harmonic transition-state theory on RPBE//rev-vdW-DF2 predicts that the reaction CH3CH2OH* → CH3CHOH* + H* on Mo(110) precovered with 2.7 CH2CHCH2 per nm² (1.12 nm² cell) (remark: the reactant is unbound in this method, so this means little) has a log10 k_fwd (s⁻¹) at 200 °C of 5.3, a log10 k_fwd (s⁻¹) at 300 °C of 6.6 and a log10 k_fwd (s⁻¹) at 400 °C of 7.6.
harmonic transition-state theory on optB88-vdW//rev-vdW-DF2 gives the reaction Ti(C6H6)2* → Ti(C6H6)* + C6H6* on Si-terminated C54-TiSi2(111) precovered with 1.7 C6H6 per nm² (1.82 nm² cell) (remark: the same calculation in rev-vdW-DF2 missed its lab check on clean surfaces' barriers; the path may rise further; only an estimate, as no saddle converged; may be too fast, as any rise to the separated fragments isn't counted) a log10 k_fwd (s⁻¹) at 200 °C of 4.5, a log10 k_fwd (s⁻¹) at 300 °C of 6.1 and a log10 k_fwd (s⁻¹) at 400 °C of 7.2.